DFT results

Crystal  Symmetry  System  Theory  Remark  Work function [eV]
Ti3Cu2O  P4132  (001) surface, 6.6 Å film  r²SCAN+rVV10  -  3.94
Ni3Al2  Fdd2  (100) surface, 6.3 Å film  r²SCAN+rVV10  doubtful: the cells may differ in a second way, such as a distortion that only some of them made, so their differences needn't come from the stated change  4.87
Cs2RbNbOF5  I4mm  (100) surface, 13.3 Å film  r²SCAN+D3(BJ)-ATM  -  1.72
Ag$_2$Cu$_2$In(10$\bar{1}$1) slab  R$\bar{3}$m  10.0 Å thick layer  DFT-PBEsol  -  4.12
Hf$_2$TiCrC$_4$(0 1 0) slab  C2/m  6.3 Å thick layer  DFT-HSE06  doubtful  3.32
Ta$_2$Rh$_3$(1 0 0) slab  Fdd2  9.4 Å thick layer  v2-sregTM  -  4.79
YNbSi(0 0 1) slab  I4/mmm  15.5 Å thick layer  vdW-DF-C09  -  2.00
In$_2$Ga$_2$S$_3$Se  -  Ge on the Ga site (Ge$_{Ga}$) (next to 1 In and 3 S) in a sheet, 12.5% Ge-doped  DFT-PBEsol  doubtful  4.65
Zr$_2$TiSe$_3$Te$_3$  Cm  two-dimensional crystal, 1L nanosheet  r²SCAN+D3(BJ)  -  5.07
CaLaPdAu  -  slab cut parallel to the (110) plane, roughly 10 angstroms thick  SOGGA  -  2.72
BaSrPt(11$\bar{2}$0) slab  P3m1  8.8 Å thick layer  rev-vdW-DF2  -  2.68
CaScPt$_2$Al(1 0 0) slab  I$\bar{4}$m2  10.4 Å thick layer  DFT-r2SCAN  -  3.45
Zr2TiGe2  P4/mbm  (101) surface, 11.6 Å film  DFT-HSE06  -  3.72
MgRh2Zn3  P21/m  (010) surface, 6.0 Å film  DFT-r2SCAN  -  4.46
Ag$_4$Zn$_5$  -  slab cut parallel to the (100) plane, ~8 Å slab cut parallel to {110} of the cubic parent structure, with Mg occupying the outermost Ag sites  optPBE-vdW  -  3.80
RhPdAs  P4/nmm  (100) surface, 5.8 Å film  DFT-HSE06  -  4.70
RhCo(1 0 1) slab  P4/mmm  10.5 Å thick layer  PBEsol+SOC  -  5.07
Ti$_2$Pd$_2$InBi(1 1 0) slab  I$\bar{4}$2d  4.4 Å thick layer  DFT-PBEsol  -  4.14
VRu  -  slab cut parallel to the (110) plane, ~13 Å thick, outermost Ru replaced by Pt  DFT-r2SCAN  -  4.98
Y$_2$Ni$_2$Ga(0 1 0) slab  Immm  5.3 Å thick layer  DFT-HSE06  -  3.47
Y$_2$CuGa  -  slab cut parallel to the (110) plane, ~7 Å thick, outermost Ga replaced by Al  rev-vdW-DF2  -  3.95
ZrAg5  P4/mmm  (110) surface, 4.1 Å film  DFT-PBEsol  -  4.15
TaSnSe$_2$(11$\bar{2}$0) slab  P$\bar{6}$m2  8.5 Å thick layer  r²SCAN-L  -  4.19
CoPd$_3$(1 1 0) slab  P4/mmm  5.7 Å thick layer  DFT-r2SCAN  -  4.86
Ag$_3$Al(11$\bar{2}$0) slab  P$\bar{6}$m2  8.7 Å thick layer  DFT-r2SCAN  doubtful  4.28
Ba$_6$NO$_3$F$_2$(0 1 0) slab  C2/m  5.9 Å thick layer  r²SCAN+D3(BJ)-ATM  -  2.20
VFeGa  I4mm  (110) surface, 14.1 Å film  DFT-PBEsol  -  4.74
W$_8$Ru(1 1 0) slab  I4/mmm  13.3 Å thick layer  DFT-HSE06  -  5.14
YbAu$_2$Si$_2$(1 0 0) slab  I4/mmm  10.6 Å thick layer  PBEsol+D3(BJ)  -  4.45
Al  -  (10-11) film, about 11 Å thick  DFT-HSE06  -  4.12
Zr$_6$MoAg(1 0 0) slab  C2/m  9.3 Å thick layer  BEEF-vdW  -  4.03
Au$_2$InSn  -  slab cut parallel to the (100) plane, t$_{film}$ ≈ 8 Å, surface ∥ parent {11-20}_hex, Bi replacing the outermost In  DFT-r2SCAN  -  4.43